Q: What does DFT-r2SCAN give for Tl5Fe8S10 (I4/m) (remark: the magnetic order is undecided)?
A: The largest atomic moment is 3.15 μB, the magnetisation is 0.02 T and the lead of parallel spins over the best other order is -160 meV per magnetic atom.

Q: What does DFT-r2SCAN give for Ga8NiCo (I4/mmm, no. 139)?
A: The density is 6.64 g/cm³, the cohesive energy is 3.31 eV/atom and the states at Fermi level is 0.497 per eV per atom.